| Crystal | Symmetry | System | Theory | Remark | Isotropic ¹⁴N hyperfine coupling a [MHz] | Axial ¹⁴N hyperfine coupling b (A∥ = a + 2b) [MHz] | Quadrupole coupling eQVzz/h of ¹⁴N [MHz] | Net spin on the atom (in its Voronoi cell) [electrons] |
|---|---|---|---|---|---|---|---|---|
| beta-trisilicon tetranitride | P63/m | nitrogen-site arsenic, charge -3, spin 1/2, on the N site with 3 Si at a mean 1.74 Å, about C1 symmetry, nucleus: N with 3 Si at 1.70 to 1.82 Å, 4.11 Å from the atom with the most spin | DD-PBE0 on HSE06 geometries | this charge is never the stable one | 17.9 | 2.25 | -2.25 | 0.051 |